monoclinic Rb2Cd2SSe2 in #12 by PET-OMAD-S (machine-learned potential) → bulk modulus B 21 GPa